When the reaction C4H9S* + H* → BuSH at a full inhibitor layer of butanethiol (bound by BuSH + OH* → C4H9S* + H2O; 3.0 per nm²) on hydroxylated monoclinic ZrO2(-111), with 4.5 bridging OH per nm² (1.33 nm² cell) is calculated with r2SCAN+rVV10, the dTS(H–S) of the bond formed in the reaction is 1.46 Å, the dTS(O–H) of the bond cleaved in the reaction is 1.50 Å, the shorter of the two scissile sulfur–zirconium bond distances at the transition state is 2.95 Å, the longer of the two scissile S–Zr bond lengths in the TS geometry is 3.91 Å, the lower bound for the imaginary normal-mode frequency of the first-order saddle point is 196 cm⁻¹ and the zero-point vibrational energy correction to the reaction barrier is -0.13 eV.
We ran ωB97M-V//ωB97X-D3(BJ) on gaseous PhEt (name: ethylbenzene) and found that its first vertical ionization energy is 8.80 eV and its IE_ad is 8.57 eV.